Simulation summary

r2SCAN meta-GGA run on SnCuLa₃S₇ (P6₃, No. 173), at 600 K finished: κL,a = 0.97 W/mK, b-axis lattice thermal conductivity = 0.97 W/mK, lattice thermal conductivity along the c axis = 1.1 W/mK
r2SCAN meta-GGA run on KLi3B4O8 (R-3), at 600 K finished: lattice contribution to the thermal conductivity = 1.5 W/mK, phonon thermal conductivity of the isotopically pure crystal = 1.5 W/mK, lattice thermal conductivity at a grain size of 100 nm = 1.4 W/mK, thermal diffusivity α (lattice only) = 0.44 mm²/s, volumetric heat capacity at constant volume = 3.41 MJ/(m³ K), specific-heat-weighted anharmonic phonon linewidth in percent of frequency = 6.8
r²SCAN+U run on MnMg₂AsO₆ (P1, No. 1), at 300 K finished: lattice contribution to the thermal conductivity = 13 W/mK, phonon thermal conductivity of the isotopically pure crystal = 13 W/mK, lattice thermal conductivity at a grain size of 100 nm = 8.0 W/mK, thermal diffusivity α (lattice only) = 4.2 mm²/s, volumetric heat capacity at constant volume = 3.05 MJ/(m³ K), specific-heat-weighted anharmonic phonon linewidth in percent of frequency = 1.3
r²SCAN+U run on MnBa₂O₄ (I4/mmm, No. 139), at 300 K finished: κL,a = 7.4 W/mK, b-axis lattice thermal conductivity = 7.4 W/mK, lattice thermal conductivity along the c axis = 2.9 W/mK
r2SCAN meta-GGA run on chalcopyrite ZnSiP₂, at 300 K finished: κL,a = 28 W/mK, b-axis lattice thermal conductivity = 28 W/mK, lattice thermal conductivity along the c axis = 28 W/mK
r2SCAN meta-GGA run on PbFCl-type ZrOS, at 600 K finished: lattice contribution to the thermal conductivity = 8.1 W/mK, phonon thermal conductivity of the isotopically pure crystal = 8.2 W/mK, lattice thermal conductivity at a grain size of 100 nm = 6.6 W/mK, thermal diffusivity α (lattice only) = 2.9 mm²/s, volumetric heat capacity at constant volume = 2.84 MJ/(m³ K), specific-heat-weighted anharmonic phonon linewidth in percent of frequency = 2.1
r2SCAN meta-GGA run on In₂ZnCu₂S₅ (Cm, No. 8), at 300 K finished: κL,a = 7.8 W/mK, b-axis lattice thermal conductivity = 8.9 W/mK, lattice thermal conductivity along the c axis = 7.7 W/mK
r²SCAN+U run on VHfO₄ (C2/m, No. 12), at 600 K finished: κL,a = 3.4 W/mK, b-axis lattice thermal conductivity = 4.8 W/mK, lattice thermal conductivity along the c axis = 3.1 W/mK
r2SCAN meta-GGA run on Mg₂SrN₂ (P3̄m1, No. 164), at 600 K finished: κL,a = 5.7 W/mK, b-axis lattice thermal conductivity = 5.7 W/mK, lattice thermal conductivity along the c axis = 3.7 W/mK
r2SCAN meta-GGA run on GaInTeO₆ (P3̄1c, No. 163), at 600 K finished: lattice contribution to the thermal conductivity = 6.4 W/mK, phonon thermal conductivity of the isotopically pure crystal = 6.5 W/mK, lattice thermal conductivity at a grain size of 100 nm = 4.7 W/mK, thermal diffusivity α (lattice only) = 1.9 mm²/s, volumetric heat capacity at constant volume = 3.31 MJ/(m³ K), specific-heat-weighted anharmonic phonon linewidth in percent of frequency = 2.6
r²SCAN+U+rVV10 run on CrRb₃Cl₆ (R3̄c, No. 167), at 300 K finished: lattice contribution to the thermal conductivity = 0.73 W/mK, phonon thermal conductivity of the isotopically pure crystal = 0.74 W/mK, lattice thermal conductivity at a grain size of 100 nm = 0.60 W/mK, thermal diffusivity α (lattice only) = 0.57 mm²/s, volumetric heat capacity at constant volume = 1.28 MJ/(m³ K), specific-heat-weighted anharmonic phonon linewidth in percent of frequency = 4.5
r2SCAN meta-GGA run on TiDyO₃Cl (C2/m, No. 12), at 600 K finished: κL,a = 2.2 W/mK, b-axis lattice thermal conductivity = 3.1 W/mK, lattice thermal conductivity along the c axis = 1.4 W/mK
r2SCAN meta-GGA run on Be₂GeSiAs₄ (I4̄, No. 82), at 300 K finished: lattice contribution to the thermal conductivity = 58 W/mK, phonon thermal conductivity of the isotopically pure crystal = 61 W/mK, lattice thermal conductivity at a grain size of 100 nm = 16 W/mK, thermal diffusivity α (lattice only) = 32 mm²/s, volumetric heat capacity at constant volume = 1.79 MJ/(m³ K), specific-heat-weighted anharmonic phonon linewidth in percent of frequency = 0.27
r²SCAN+U run on MgZnNiTi3O9 (P3), at 600 K finished: κL,a = 3.2 W/mK, b-axis lattice thermal conductivity = 3.2 W/mK, lattice thermal conductivity along the c axis = 3.4 W/mK
r2SCAN meta-GGA run on PuNpNa₂N₄ (P2/m, No. 10), at 300 K finished: lattice contribution to the thermal conductivity = 6.2 W/mK, phonon thermal conductivity of the isotopically pure crystal = 6.2 W/mK, lattice thermal conductivity at a grain size of 100 nm = 4.5 W/mK, thermal diffusivity α (lattice only) = 2.6 mm²/s, volumetric heat capacity at constant volume = 2.40 MJ/(m³ K), specific-heat-weighted anharmonic phonon linewidth in percent of frequency = 2.6
r2SCAN meta-GGA run on Sc₂SiS (R3̄m, No. 166), at 300 K (remark: metallic, and in good metals electrons carry most of the heat; the lattice part leaves out scattering by electrons, so may be too high) finished: κL,a = 15 W/mK, b-axis lattice thermal conductivity = 15 W/mK, lattice thermal conductivity along the c axis = 16 W/mK
r2SCAN meta-GGA run on Ni2GaSe2S (Cc), at 300 K finished: lattice contribution to the thermal conductivity = 4.9 W/mK, phonon thermal conductivity of the isotopically pure crystal = 5.0 W/mK, lattice thermal conductivity at a grain size of 100 nm = 3.0 W/mK, thermal diffusivity α (lattice only) = 2.5 mm²/s, volumetric heat capacity at constant volume = 1.95 MJ/(m³ K), specific-heat-weighted anharmonic phonon linewidth in percent of frequency = 1.4
r²SCAN+rVV10 run on AlGeSe₃ (P3̄1m, No. 162), at 600 K finished: lattice contribution to the thermal conductivity = 3.1 W/mK, phonon thermal conductivity of the isotopically pure crystal = 3.2 W/mK, lattice thermal conductivity at a grain size of 100 nm = 2.3 W/mK, thermal diffusivity α (lattice only) = 1.8 mm²/s, volumetric heat capacity at constant volume = 1.73 MJ/(m³ K), specific-heat-weighted anharmonic phonon linewidth in percent of frequency = 4.7
r2SCAN meta-GGA run on CsIO₃ (Pmn2₁, No. 31), at 300 K finished: lattice contribution to the thermal conductivity = 0.90 W/mK, phonon thermal conductivity of the isotopically pure crystal = 0.90 W/mK, lattice thermal conductivity at a grain size of 100 nm = 0.80 W/mK, thermal diffusivity α (lattice only) = 0.54 mm²/s, volumetric heat capacity at constant volume = 1.66 MJ/(m³ K), specific-heat-weighted anharmonic phonon linewidth in percent of frequency = 6.0
r2SCAN meta-GGA run on Ti₂Zn₂SrO₇ (Imm2, No. 44), at 600 K finished: κL,a = 3.8 W/mK, b-axis lattice thermal conductivity = 2.8 W/mK, lattice thermal conductivity along the c axis = 2.5 W/mK
r²SCAN+U run on CrBa₂SbO₆ (Fm3̄m, No. 225), at 300 K finished: lattice contribution to the thermal conductivity = 9.7 W/mK, phonon thermal conductivity of the isotopically pure crystal = 9.7 W/mK, lattice thermal conductivity at a grain size of 100 nm = 5.8 W/mK, thermal diffusivity α (lattice only) = 3.8 mm²/s, volumetric heat capacity at constant volume = 2.57 MJ/(m³ K), specific-heat-weighted anharmonic phonon linewidth in percent of frequency = 1.6
r2SCAN meta-GGA run on AgAsSeO₆ (P312, No. 149), at 300 K finished: κL,a = 8.2 W/mK, b-axis lattice thermal conductivity = 8.2 W/mK, lattice thermal conductivity along the c axis = 1.3 W/mK
r²SCAN+U run on Al₂CoO₄ spinel, at 300 K finished: lattice contribution to the thermal conductivity = 31 W/mK, phonon thermal conductivity of the isotopically pure crystal = 31 W/mK, lattice thermal conductivity at a grain size of 100 nm = 16 W/mK, thermal diffusivity α (lattice only) = 10 mm²/s, volumetric heat capacity at constant volume = 2.96 MJ/(m³ K), specific-heat-weighted anharmonic phonon linewidth in percent of frequency = 0.77
r2SCAN meta-GGA run on ν-DyBO₃ (P1̄, No. 2), at 300 K finished: κL,a = 3.5 W/mK, b-axis lattice thermal conductivity = 3.3 W/mK, lattice thermal conductivity along the c axis = 3.6 W/mK
r²SCAN+rVV10 run on Au₃F₈ (P2₁/c, No. 14), at 300 K finished: κL,a = 1.0 W/mK, b-axis lattice thermal conductivity = 2.1 W/mK, lattice thermal conductivity along the c axis = 1.4 W/mK
r2SCAN meta-GGA run on Hf₂Ba₃O₅S₂ (I4/mmm, No. 139), at 600 K finished: κL,a = 3.0 W/mK, b-axis lattice thermal conductivity = 3.0 W/mK, lattice thermal conductivity along the c axis = 1.4 W/mK
r2SCAN meta-GGA run on FeCa₂N₂ (C2/m, No. 12), at 300 K finished: κL,a = 9.7 W/mK, b-axis lattice thermal conductivity = 10 W/mK, lattice thermal conductivity along the c axis = 7.8 W/mK
r2SCAN meta-GGA run on GaMnCu₂Se₄ (I4̄, No. 82), at 300 K (remark: metallic, and in good metals electrons carry most of the heat; the lattice part leaves out scattering by electrons, so may be too high) finished: κL,a = 7.7 W/mK, b-axis lattice thermal conductivity = 7.7 W/mK, lattice thermal conductivity along the c axis = 8.2 W/mK
r2SCAN meta-GGA run on TaSrO₂N (Cc, No. 9), at 600 K finished: κL,a = 2.9 W/mK, b-axis lattice thermal conductivity = 2.3 W/mK, lattice thermal conductivity along the c axis = 3.1 W/mK
r2SCAN meta-GGA run on InYBaO₄ (P2₁/c, No. 14), at 300 K finished: κL,a = 3.6 W/mK, b-axis lattice thermal conductivity = 3.5 W/mK, lattice thermal conductivity along the c axis = 3.6 W/mK
r2SCAN meta-GGA run on LuBiO3 (Pnma), at 300 K finished: lattice contribution to the thermal conductivity = 4.9 W/mK, phonon thermal conductivity of the isotopically pure crystal = 4.9 W/mK, lattice thermal conductivity at a grain size of 100 nm = 3.4 W/mK, thermal diffusivity α (lattice only) = 2.0 mm²/s, volumetric heat capacity at constant volume = 2.45 MJ/(m³ K), specific-heat-weighted anharmonic phonon linewidth in percent of frequency = 2.4
r2SCAN meta-GGA run on Ge₃Si (P4̄m2, No. 115), at 600 K finished: lattice contribution to the thermal conductivity = 26 W/mK, phonon thermal conductivity of the isotopically pure crystal = 28 W/mK, lattice thermal conductivity at a grain size of 100 nm = 11 W/mK, thermal diffusivity α (lattice only) = 14 mm²/s, volumetric heat capacity at constant volume = 1.82 MJ/(m³ K), specific-heat-weighted anharmonic phonon linewidth in percent of frequency = 0.81